{"formula": "gaseous VO(OiPr)2", "case": "name: diisopropoxooxovanadium", "xc": "ωB97X-D3(BJ)", "energy of zero-point vibrations [eV]": 5.473}
{"formula": "ring opening of cyclic C6* to a C6* chain on the Ru(0001) surface", "case": "chain-C6: a chain of bare carbon atoms, ring-C6: a ring of bare carbon atoms", "xc": "rev-vdW-DF2", "remark": "this method missed its lab check", "E_a from the adsorbed reactant [eV]": 0.80}
{"formula": "the gas-phase dissociative electron attachment e⁻ + WPhF5 → WF5 + Ph⁻", "xc": "ωB97M-V//ωB97X-D3(BJ)", "remark": "not checked against measurements", "minimum energy thermochemically required for the reaction at 0 K [eV]": 1.26}
{"formula": "loss of one H atom from adsorbed CH₃OH to the surface, forming CH₃O* and H*, on Si-terminated WSi₂(112) in the tetragonal phase", "xc": "rev-vdW-DF2", "remark": "not checked against measurements", "reaction energy with each species adsorbed separately [eV]": -1.42}